According to HSE06 ΔSCF on r²SCAN+rVV10 geometries, a C atom (in a molecule with no bond to the surface; bonded to 2 H, N and C) of intact adsorbed BuNH2 on Si(100)(2×1) with 0.5 ML OH and 0.5 ML H paired on each dimer, with OH confined to one side of the row (0.85 nm⁻² coverage) (remark: the surface is metastable, as it has a lower form) has a C 1s BE (vs. E_vac of the adsorbate-free surface, one-point calibration to experiment) of 290.46 eV. According to r²SCAN ΔSCF on r²SCAN+rVV10 geometries, a C atom (bonded to 3 H and C; C-C 1.50 Å) of intact adsorbed acetylacetone (enol) on hydroxyl-covered wurtzite-type ZnO(0001) bearing 5.6 bridge-bonded OH groups per square nanometer (0.92 nm⁻² coverage) (remark: the slab has an unscreened polarization field; the slab's own field lowers the top's lines by roughly 0.2 eV against the substrate's; at best metastable, as a reacted form is lower; a bond of the surface opens) has a C 1s BE (vs. E_vac of the adsorbate-free surface, one-point calibration to experiment) of 288.43 eV.